compound; symmetry; system; method; remark; result
tetragonal La2ScRh4P3; P-4m2; -; LDA; -; DOS within ~0.4 eV of EF 0.596 states/eV per atom
θ-TaN; P-6m2; Cd substituting for Ta, 1 in 18; HSE06; -; energy of substitution 6.2 eV
tetragonal Hf2RuSi2(100) surface; P4/mbm; 15.6 Å film; MACE-MPA-0 (machine-learned potential); -; surface energy per unit area 2.2 J/m²
monoclinic Mg2CdZnO4(010) surface; Cm; 5.0 Å film; MACE-MPA-0 (machine-learned potential); -; surface energy per unit area 1.0 J/m²
La6ZrO12; R-3; neutral O interstitial, 38-atom cell, from the pure elements; SevenNet-l3i5 (machine-learned potential); -; formation energy 0.4 eV
tetragonal NpCu2Ge2; I4/mmm; Ni on the Cu site, 1 in 10; r²SCAN; doubtful: the cells may be in different spin or electronic states, so their differences needn't come from the stated change; "DOS within ~0.4 eV of EF 0.494 states/eV per atom; spin polarization P close to the Fermi level 48.00 %"
tetragonal Pt2Co3NiCu2Ru8; I4mm; -; r²SCAN; doubtful: the cell isn't fully relaxed; net magnetic moment μ 0.7 μ_B/atom
rhombohedral ScGa2CrO6; R3; -; r²SCAN; -; V/N 10 Å^3/atom